crystal; case; functional; remark; result
Ni at the coincidence interface of Rh(111) with two sheets of graphene; one solute atom per 0.81 nm², matched at 13:16 surface cells, rotated by 13.9°, graphene strained by -1.6% and -1.6%; r2SCAN+rVV10; "not checked against measurements; an idealized interface, with no sites tried inside the graphene"; minimum segregation energy over all sites, relative to a substitutional site in bulk Rh (negative if bound) -0.23 eV
gaseous Co(iPr-amd)2⁺; triplet, cation of: bis(N,N'-diisopropylacetamidinato)cobalt; PBE0-D3(BJ)//ωB97X-D3(BJ); -; quintet-state electronic energy with respect to the triplet state 0.15 eV
Ag(111) (clean surface); ordered monolayer of the carboxylic acid C13H23F3O2 (R-COOH → RCOO* + ½ H2, R = 12,12,12-trifluorododecyl), coverage 3.97 molecules nm⁻², 2 per surface cell; BEEF-vdW on rev-vdW-DF2 geometries; "this kind of calculation missed its lab check; such changes were mostly too negative"; ΔWF upon coating 1.25 eV
adsorbate-free Ru (0001) facet; C atom (bonded to 3 H and C, and to Ru of the surface) of intact adsorbed Ru(acac)3, surface concentration Γ = 0.63 nm⁻²; RPBE ΔSCF on r2SCAN+rVV10 geometries; "its lab check passed, but had no case like this; partly dissociated, with a bond stretched by over 18%"; C 1s binding energy (referenced to the Fermi level, calibrated to one measured line) 284.90 eV